Computed values

[DFT (PBEsol)] ScPdNiGa [F-43m, No. 216], neutral nickel-on-palladium antisite defect, 32-atom cell: mean density of states in a window of roughly ±0.4 eV centred on EF = 0.602 states/eV per atom